r2SCAN+rVV10 predicts that an unsupported 5-cation-layer HfO2 (-111) slab cleaved from the monoclinic P21/c phase (no adsorbates) (remark: the same calculation in HSE06 missed its lab check; the k-mesh can miss a band edge) has a depth of the bulk valence band maximum below the average of the two surface vacuum levels of 7.28 eV.
r2SCAN+rVV10 predicts that a vacuum-separated ZrO2 (001) slab containing 6 cation planes and constructed from the non-centrosymmetric orthorhombic structure (space group Pca2_1) (polar axis c, in-plane lattice relaxed, with areas as cut, with 1 × (OH⁻ added on the positive face and H⁺ added on the negative face) per 27 Å² cell) (remark: the same calculation in HSE06 missed its lab check; sensitive to the arrangement of H; the k-mesh can miss a band edge) has an ionization energy (IE) from the bulk VBM at the face with positive polarization charge of 6.72 eV and an IE from the bulk valence band edge (P⁻ face) of 6.70 eV.
one-shot HSE06 on r2SCAN+rVV10 orbitals and geometries gives a slab model of the tetragonal Hf0.5Zr0.5O2 (112) surface (P42/nmc, free-standing, 12 cation layers) (clean slab, Hf and Zr on alternating planes, indexed to a 3.6 × 3.6 × 5.2 Å bulk cell) (remark: this method missed its lab check; it may have no barrier to the lower form; only metastable; the k-mesh can miss a band edge) a depth of the bulk valence band maximum below the average of the two surface vacuum levels of 7.96 eV.